Computed values

| formula | space group | system | functional | remark | result |
|---|---|---|---|---|---|
| Re at the coincidence interface of Mo(110) with N-terminated wurtzite AlN(000-1) | - | one solute atom per 0.84 nm², matched at 6:5 surface cells, rotated by 19.5°, AlN strained by 1.4% and -0.6% | RPBE | the same calculation in r2SCAN missed its lab check; an idealized interface, with no sites tried inside the AlN | Rice-Wang strengthening energy per solute atom (positive = strengthening, negative = embrittling), solute remaining on the Mo surface 0.04 eV |
| Nb-for-Ta substitution in amorphous TaB2 | - | averaged over the different sites | r²SCAN | not checked against measurements; a learned potential made the glass; sites were chosen for an easy hop of the host's atom | dopant–vacancy pair binding energy, adjacent Ta vacancy, positive if attractive 0.01 eV; migration barrier into a neighboring Ta vacancy 1.79 eV; activation energy offset from tantalum self-diffusion by vacancy hopping (migration energy difference minus vacancy binding energy) -0.12 eV |
| GaAs | #216 | Ga on As's site at the As core of the Lomer edge dislocation, Burgers vector 1/2⟨110⟩, line along ⟨110⟩, glide plane (001), core structure: 5/7 ring, one defect per 16.0 Å of line | HSE06 on r2SCAN geometries | the same calculation in r2SCAN missed its lab check in Si; may be much too strong, as the cell's other dislocations add to the shear; the crystal between the cell's cores is strongly sheared | defect–dislocation binding energy for q = 0, positive for attraction 1.08 eV |
| hydroxylated m-HfO2(001) with 7.6 bridging OH/nm² | - | band of the antisymmetric Hf-O stretch of O bonded to three Hf (mixed with the skeletal bend at Hf bonded to six O; skeletal bend at Hf bonded to seven O; the higher in wavenumber of 2 such; one mode per cell) at the reacting site before the step O-H* + O-HfCl3* → (O)2HfCl2* + HCl (earlier: HfCl4 binds at O-H and loses Cl as HCl; one surface proton had also moved), lateral cell size 1.1 nm² | r2SCAN+rVV10 | not checked against measurements | IR intensity per cell from the dynamic dipole normal to the surface 82 km/mol |
| a-InGaZnO (In:Ga:Zn = 3:2:1) | - | nearest metal to an H on metal at interstitial H (charge -1) | r²SCAN | such values missed their lab check, which had only other elements; a learned potential made the glass; some sites aren't minima in HSE06; some sites include a lasting rearrangement of the glass; most sites probably have a lower form | absolute value of C_Q(¹¹⁵In), averaged over 16 In-occupied sites 279 MHz; lowest absolute value of C_Q(¹¹⁵In) across 16 sites occupied by indium 175 MHz; ¹¹⁵In nuclear quadrupole coupling constant C_Q (absolute value, maximum over 16 indium sites) 476 MHz; 1σ width of the distribution of indium-115 quadrupolar coupling (C_Q) magnitudes over 16 In sites 98 MHz; average absolute quadrupolar coupling constant C_Q of In-115, 5 sites bonded to 4 O and 1 H 311 MHz; average absolute quadrupolar coupling constant C_Q of In-115, 10 sites bonded to 5 O and 1 H 273 MHz |
| bare AlN(10-10) | - | surface N atom (bonded to H and 3 Al; level with the adsorbate-free surface's top heavy atom) beside reacted AsH3 (split into AsH2 (on Al) and H (on N)), coverage 1.08 per nm² | HSE06 ΔSCF on r2SCAN+rVV10 geometries | its lab check passed, but had no case like this; other products may be lower | binding energy E_b of the nitrogen 1s level with respect to the vacuum level of the surface without adsorbates (calibrated to one measured line) 402.82 eV; XPS chemical shift of N 1s from the substrate component 1.70 eV |
| pseudomorphic Si0.5Ge0.5 on Si(001) | - | Si atom (bonded to 3 Si at 2.36 to 2.60 Å and 1 Ge at 2.41 Å; 2.1 Å from the defect's centre; 0.5 Å into the Si from the interface) at a Ge vacancy (charge -2; 0.7 Å into the Si0.5Ge0.5 from the interface) in a stack | r2SCAN ΔSCF on HSE06 geometries | atoms' shifts narrowly missed their lab check; one small model of the interface; the frozen core made Si's shifts 12% too large in test molecules | Si 2p BE shift vs. the same atom without the defect -0.76 eV |
| a-InGaZnO (In:Ga:Zn = 1:2:1) | - | O atom (of a hydroxyl; neighbours Ga at 1.96 Å (which has 5 O), Zn at 2.06 Å (3 O); H at 0.969 Å; 0.97 Å from the defect) at interstitial H (charge -1; as a hydroxyl; nearest metals Zn at 2.5 Å, Ga at 2.5 Å, Ga at 2.6 Å, Zn at 2.9 Å and Ga at 3.1 Å) | r2SCAN ΔSCF | a learned potential made the glass; it may ionize in a larger cell; metals trap two of the electrons, and in HSE06 such forms are almost never as stable as charge +1; includes a lasting rearrangement of the glass; without the cell's charged background, about 0.2 eV higher per unit of positive charge | ΔBE(O 1s) relative to the O mean in the defect-free film 0.33 eV |
| amorphous HfO2 on amorphous InGaZn4O7 | - | In on Hf's site (charge +1; 0.6 Å into the amorphous HfO2 from the interface; nearest its centre are In at 0.0 Å, O at 2.0 Å and O at 2.0 Å) in a stack | PBEsol on HSE06 geometries | atoms' shifts narrowly missed their lab check; one small model of the interface; includes a wider rearrangement of the stack | initial-state O 1s core-level shift (CLS) in binding energy due to the defect for a single atom at 2.0 Å from its centre (lower in value of 2 inequivalent sites there) -0.15 eV; defect-induced initial-state O 1s binding-energy shift for one atom 2.0 Å from the defect center (higher-valued of 2 site types at that distance) -0.07 eV; initial-state O 1s core-level shift (CLS) in binding energy due to the defect for a single atom at 2.1 Å from its centre (lower in value of 2 inequivalent sites there) 0.05 eV; defect-induced initial-state O 1s binding-energy shift for one atom 2.1 Å from the defect center (higher-valued of 2 site types at that distance) 2.72 eV; initial-state O 1s binding energy shift due to the defect, for a single atom 2.2 Å from the defect centre 0.19 eV; initial-state O 1s binding energy shift due to the defect, for a single atom 2.8 Å from the defect centre 1.65 eV |
| Mo2C | #60 | ζ-Fe2N type, a < c < b, tensile σ along [001] only, all other stress components zero | r²SCAN | - | small-strain Young's modulus 389 GPa |
| amorphous Hf2Si2O5N2 | - | reaction Si-O + NH3 → Si-NH2 + H-O of one molecule with one Si-O bond, at one 1.59 Å bond picked as typical, with the attacked Si bonded to 4 O, and the leaving O to 1 Si and 1 Hf at an angle of 129° to the bond | r2SCAN+rVV10 | not checked against measurements; a learned potential made the glass; other bonds change too; the search is unsure in glasses with a metal | E(pre-reaction complex) − E(empty glass) − E(free molecule) 1.37 eV |
| α-cristobalite SiO2(101) with 4.9 single silanols per nm² | - | W atom (in C5O5W; bonded to 5 C, and to O of the surface) of the adsorbed product of the step W(CO)6 → W(CO)5* + CO, coverage 0.61 per nm² | r2SCAN ΔSCF on r2SCAN+rVV10 geometries | its lab check passed, but had no case like this; its calibration, in a metal, may not carry over; the product may have lower forms; less sure for a transition metal in a compound | binding energy E_b of the tungsten 4f7/2 level with respect to the vacuum level of the surface without adsorbates (calibrated to one measured line) 37.14 eV |
| wurtzite ZnO doped with 8.33% Ca on the cation sites | - | 0% biaxially strained (0001) film, disorder represented by a single Zn44Ca4O48 SQS, concerted polarization flip through the flat-layered hexagonal structure | LDA | the same calculation in r2SCAN+rVV10 missed its lab check; real films switch at far lower fields | ideal coercive field from the steepest point of the switching energy profile, forward 28.1 MV/cm; intrinsic E_c from the steepest slope of the path (backward) 28.0 MV/cm |
| ordered Ga0.75Al0.25P | #215 | Ni interstitial, atomically ordered alloy | HSE | a lower state may be missing; this method missed its lab check on levels | emission linewidth at 300 K for electron capture by the +1 charge state 0.25 eV |
| NbN | #187 | substitutional Cd impurity at the N site | PBEsol on r2SCAN geometries | not checked against measurements; a structure wasn't relaxed in its final electronic state | E_sol(Cd) vs. bulk Cd and N2 12.49 eV |
| pristine In0.5Ga0.5As (110) facet | - | Si atom (in H2ISi; bonded to 2 H and I, and to As of the surface) of reacted SiH2I2 (split into H2ISi (on As) and I (on In)), surface coverage 0.69 nm⁻² | r2SCAN ΔSCF on r2SCAN+rVV10 geometries | not checked against measurements; the alloy is an ordered stand-in; other products may be lower | Si 2p3/2 core-level shift relative to Si bonded to 2 H and 2 I in gas-phase SiH2I2 -2.03 eV; initial-state ΔBE of Si 2p3/2 (reference: Si bonded to 2 H and 2 I in SiH2I2 vapor) -0.08 eV; ΔBE_final(Si 2p3/2) (screening term, vs Si bonded to 2 H and 2 I in gas-phase SiH2I2) -1.95 eV |
| Nd/Al co-doped SrTiO3 perovskite (4 Nd replacing Sr and 4 Al replacing Ti per 8 f.u.) | - | single SQS, fully relaxed, space group Cc, pseudocubic a ≤ b ≤ c | r2SCAN+rVV10 | this method missed its lab check; omits the quantum motion that keeps real SrTiO3 non-polar | soft phonon frequency for polarization along a 181 cm-1; ω_soft (E ∥ b) 152 cm-1; soft phonon frequency for polarization along c 152 cm-1; fraction of the a-axis ionic permittivity due to the soft mode 0.43; ratio of the soft-mode dielectric strength to the ionic permittivity along b 0.13; ratio of the soft-mode dielectric strength to the ionic permittivity along c 0.13 |
| H interstitial near the amorphous HfO2/monolayer WS2 interface | - | 0.4 Å from interface 2 on the monolayer WS2 side, q = +1: bonded to 1 O, q = -1: bonded to 1 Hf | HISS | one site in one model; the same calculation in HSE06 missed its lab check | effective correlation energy U_eff at charge state 0 -3.04 eV |
| C vacancy with added 4 H near the interface of nitrided SiO2 on the polar faces of 4H-SiC | - | 3.8 Å into 4H-SiC from interface 1, Si face (0001) of 4H-SiC against nitrided SiO2 | HSE | one site in one model; one charge is only metastable; this method missed its lab check | ε(+1/0) − E_VBM, 4H-SiC -0.20 eV |
| bare RuAl(110) | - | ordered monolayer of the carboxylic acid C12H22O2 (R-COOH → RCOO* + ½ H2, R = undec-10-enyl), 3.99 molecules per nm², 1 per cell | rev-vdW-DF2 | this kind of calculation missed its lab check; r2SCAN+rVV10's magnetism here may be an artefact | monolayer thickness (top atom of the uncoated surface to top atom of the molecules, excluding H) 12.7 Å |
| Si2N2O | #36 | migration of the Cr interstitial, path: the lowest for long-range travel along one line, charge +1 | r²SCAN | not checked against measurements | migration energy barrier 0.33 eV; migration volume (positive if pressure raises the barrier) 6.1 Å³ |
| MgO | Fm-3m | Li on Mg's site next to Li on Mg's site, charge 0, spin 1, about D2h symmetry, nucleus: Mg with 6 O at 2.07 to 2.12 Å, 2.12 Å from the atom with the most spin, mean of 4 alike | DD-PBE0 on HSE06 geometries | HSE06, which gave the structure, may spread the hole too far; the isotropic part lacks core polarization | A_iso(²⁵Mg) 1.15 MHz; b(²⁵Mg) = (A∥ − a)/2 -0.12 MHz |
| monoclinic P21/c HfO2 co-doped with Al (6.25%) and Mo (3.12%) on the cation sublattice | - | unstressed, disorder represented by a single Hf29Al2MoO64 quasirandom cell | HSE | not checked against measurements | calculated E_g (counting any defect levels) 3.31 eV |
| the reaction IrF6* → IrF5* + F* on Ir(211) precovered with 7.3 CO per nm² | - | 1.09 nm² cell | rev-vdW-DF2 | this method missed its lab check on clean surfaces' barriers; the layer has a lower arrangement that the search missed; the barrier may be too high, as the path starts above the reactants' lowest state; the layer rearranges into a higher form than its reference, and a lower one may exist | forward barrier E_a,fwd, referenced to the adsorbed reactant 0.66 eV |